1. Bi1 Ga4 P3 (P4̄m2): PBE formation energy -0.2 eV/atom
2. Co1 Ga8 Ge2 Tm3 (Pmmm): PBE formation energy -0.4 eV/atom
3. Ni2 O4 Zn1 (Fd3̄m), spins ferromagnetic: PBEsol (remark: doubtful: it includes the strain energy of another functional's geometry) formation energy -1.0 eV/atom
4. Cd2 La1 O6 Sb1 (R3̄): WC (remark: doubtful: it includes the strain energy of another functional's geometry) formation energy -1.8 eV/atom
5. ordered Zn₀.₅Hg₀.₅Te (P3m1): LDA formation energy -0.3 eV/atom
6. Hf1 Mg1 O3 (R3c): PBE formation energy -3.2 eV/atom
7. Cl1 K4 P1 (P6̄m2): r2SCAN (remark: doubtful: it includes the strain energy of another functional's geometry) formation energy -0.9 eV/atom
8. ordered Sn₀.₅Ge₀.₅ (P6₃mc): SevenNet-l3i5 (machine-learned potential) formation energy 0.0 eV/atom
9. Mo1 S2 Te2 V1 (P3m1): PBE+D3(BJ) formation energy -0.6 eV/atom
10. Ba1 Hf2 O6 Pb1 (I4mm): MACE-MPA-0 (machine-learned potential) formation energy -3.1 eV/atom
11. WMnZnAl9 (P-6m2): SevenNet-0 (machine-learned potential) formation energy -0.1 eV/atom
12. In2Ga3P2As3 (Imm2): PBE formation energy -0.3 eV/atom
13. Al3 As2 P1 (P3m1): WC formation energy -0.5 eV/atom
14. Al1 B1 P2 (P3̄m1): PET-OMat-S (machine-learned potential) (remark: doubtful: it includes the strain energy of another functional's geometry) formation energy 0.1 eV/atom
15. Al4 B2 N3 P3 (P3m1): LDA (remark: doubtful: it includes the strain energy of another functional's geometry) formation energy -0.6 eV/atom
16. AuCu3-type YIn₃ (Pm3̄m): PBE formation energy -0.4 eV/atom